formula  case  functional  remark  base-10 logarithm of the per-site net rate in s⁻¹ at 150 °C, assuming no competing reactions  base-10 logarithm of the per-site net rate in s⁻¹ at 250 °C, assuming no competing reactions  base-10 logarithm of the per-site net rate in s⁻¹ at 350 °C, assuming no competing reactions
amorphous HfO2 with 6.7 OH per 100 Å² of surface  reaction HfCl4 → HfCl4* (between the inhibitors) at a full inhibitor layer of pinacolborane (bound by HBpin + H* → BC6H12O2* + H2; 3.3 per nm²), less one molecule per cell,, 1.19 nm² supercell, gas pressure 10 Pa  transition-state theory on ωB97M-V//r²SCAN+rVV10  not checked against measurements; from a constrained structure, not a true saddle; one patch of a glass that a learned potential made; the product can fall back, so it assumes a further step that takes 1 s; the top may be a constrained point on the way into the layer; with estimated vibrations  4.2  4.1  3.0